formula & space group & case & theory & remark & result \\
\hline
Ta₃NbMo₂ & P4/mmm, No. 123 & neutral niobium antisite on the tantalum site (14-fold site), 24-atom supercell, referenced to the pure elements & HSE & doubtful: it includes the strain energy of another functional's geometry & defect formation enthalpy ΔH_f 0.07 eV \\
RhCo₂Pt & - & (100) surface slab, thickness ~7 Å, Al replacing the outermost Co atoms & HISS & - & magnetization M 0.77 μ_B/atom \\
La₂Cu₃MnGe₄ & C222, No. 21 & substitutional indium impurity at the germanium site (site 1 of 3), site fraction 1/12 & HISS & doubtful & total magnetic moment per cell 12.9 Bohr magnetons \\
HfZrO & P2/m, No. 10 & - & r²SCAN & - & volume per atom 15.6 Å3/atom \\
CaSbO₄ & P1̄, No. 2 & substitutional sulfur impurity at the oxygen site (site 2 of 4), site fraction 1/16 & HSE & - & a-axis length 5.204 Å; b-axis length 5.615 Å; lattice parameter c 6.295 Å; average distance from the impurity site to its closest neighbour 2.318 Å; lattice volume change on a per-atom basis 2.469 % \\
Na3Ba3SbBi2 & P31m & neutral O interstitial, 27-atom cell, from the pure elements & r²SCAN & - & defect formation enthalpy ΔH_f -2.43 eV \\
Li₂AgAsSe₂S₂ & Fmm2, No. 42 & - & GGA-PBEsol & - & longitudinal sound velocity v_l (polycrystalline) 3.654 km s⁻¹; transverse wave speed c_T in a polycrystalline solid 1.696 km s⁻¹; Debye temperature from elastic constants 203.6 K \\
orthorhombic Cr₂B & - & - & GGA-PBEsol & - & formation energy -0.42 eV per atom \\
AuCu₆Sn₅ & P6̄m2, No. 187 & - & r2SCAN+SOC & - & density of states N(E) averaged over approximately E_F ± 0.4 eV 0.355 states/eV per atom \\
Ru₁₂AlGa₂ & I4/m, No. 87 & - & SOGGA & - & density of states N(E) averaged over approximately E_F ± 0.4 eV 1.146 states/eV per atom; mixing energy relative to Ru₄Ga and Ru₄Al in the I4/m structure -1.178 meV atom⁻¹ \\
CaAgBi & Cmc2₁, No. 36 & neutral interstitial copper, 24-atom supercell, referenced to the pure elements & vdW-DF2 & doubtful: it includes the strain energy of another functional's geometry & defect formation enthalpy ΔH_f 1.57 eV \\
SC16 GaAs & Pa3̄, No. 205 & substitutional silicon impurity at the gallium site, site fraction 1/32 & r2SCAN+SOC & doubtful: it includes the strain energy of another functional's geometry & energy of substitution 1.06 eV \\
AgBSe₂ & I4̄2d, No. 122 & - & rev-vdW-DF2 & - & calculated E_g 1.60 eV \\
Ru₅Pt₄ & I4/mmm, No. 139 & (1 1 0) surface, 11.5 Å thick film & HISS & - & density of states N(E) averaged over approximately E_F ± 0.2 eV 0.668 states/eV per atom \\
Hf2V2S4TeSe3 & - & sheet & r²SCAN & - & average nearest-neighbor distance 2.478 Å; thickness d from the bottommost to the topmost atom 3.555 Å; a-axis length 7.121 Å; b-axis length 12.31 Å; mean interatomic distance between tellurium and its 3 nearest neighbouring atoms 2.849 Å; mean interatomic distance between selenium and its 3 nearest neighbouring atoms 2.607 Å \\
YScRhPd & Imm2, No. 44 & - & GGA-PBEsol & - & volume per atom 18.4 Å3/atom \\
Pt4Pd3Ni & C2/m & neutral Ni-on-Pt antisite (next to 1 Ni, 7 Pd and 4 Pt), 32-atom cell & BEEF-vdW & - & density of states N(E) averaged over approximately E_F ± 0.4 eV 1.509 states/eV per atom; electron spin polarization in an energy window around E_F -26.43 %; total magnetic moment per cell 10.84 Bohr magnetons; maximum local spin moment 0.874 Bohr magnetons \\
TiNb₄C₄ & I4/m, No. 87 & - & MACE-MPA-0 (machine-learned potential) & without LO-TO splitting & top zone-centre optical mode 708 1/cm \\
HfTi₃Pd₂ & P4mm, No. 99 & - & GGA-PBEsol & - & volume per atom 16.4 Å3/atom \\
HfFeGe & P4/nmm, No. 129 & (0 0 1) surface, 12.4 Å thick film & PBEsol+DMFT & - & calculated E_g 0.00 eV \\
Ca₂CoCuN₂ & Pmmm, No. 47 & neutral nitrogen vacancy defect (next to 2 Co), 24-atom supercell, referenced to the pure elements & GGA-PBEsol & - & defect formation enthalpy ΔH_f 4.22 eV \\
YNiZnSi₂ & I4̄m2, No. 119 & (1 0 0) surface, 7.8 Å thick film & GGA-PBEsol & - & E_surf 1.76 J/m^2 \\
TiHf5NbC7 & Cm & - & HSE03 & - & density of states N(E) averaged over approximately E_F ± 0.4 eV 0.160 states/eV per atom \\
NaPSe₃ & C2/m, No. 12 & (0 1 0) surface, 15.3 Å thick film & optB88-vdW & - & VBM depth below vacuum 4.54 eV \\
HfZrCS & P6̄m2, No. 187 & substitutional selenium impurity at the sulfur site (next to 6 Hf), site fraction 1/8 & GGA-PBEsol & - & energy of substitution 0.85 eV \\
BaMgAu₂ & - & (112̄0) surface slab, roughly 14 angstroms thick, using the ordered phase's crystallographic axes & HSE12 & - & calculated E_g 0.00 eV \\
IrCo & P3̄m1, No. 164 & - & HISS & - & calculated E_g 0.00 eV \\
4H hexagonal Ag & - & substitutional tin (site 1 of 2), site fraction 1/36 & mBEEF & doubtful: it includes the strain energy of another functional's geometry & energy of substitution -0.46 eV \\
PrAuAl & Pnma & - & GGA-PBEsol & - & formation energy -0.69 eV per atom \\
YSc₄InN₆ & Pm, No. 6 & substitutional oxygen impurity at the nitrogen site (next to 1 In, 3 Sc and 2 Y), site fraction 1/12 & r²SCAN & - & a-axis length 5.651 Å; b-axis length 3.241 Å; lattice parameter c 7.929 Å; avg. dopant–NN distance (6 neighbors) 2.352 Å; lattice volume change on a per-atom basis -0.340 % \\
MgAg2SiS4 & I-42m & (100) surface, 8.2 Å film & r2SCAN+D3(BJ) & - & electron affinity 4.76 eV \\
CaPtAl₄ & Cmcm, No. 63 & (1 1 0) surface, 4.0 Å thick film & r2SCAN+SOC & - & work function φ 3.76 eV \\